DFT results

At the PBEsol level, CsLaAu4O8 [I-4] shows an atomic volume of 15 Å3/atom.

At the PBE level, PbCa3F8 [P4/mmm, tetragonal] (+5.4% shear strain between [110] and [001]) shows a hole conductivity effective mass (directional harmonic mean) of 3.104 m_e, a strain energy E_s of 3.410 meV atom⁻¹ and a shear component of the stress tensor of 1.357 GPa.

According to MEAM (force field), MnFeNi2 [Pmmm] (+1.6% biaxial strain in the (001) plane) (remark: not the ground state) has an atomic volume of 12 Å3/atom.

According to SevenNet-0 (machine-learned potential), Ca2Cu3O4Cl2 [I4/mmm] has a single-crystal elastic constant C44 of 12.58 GPa.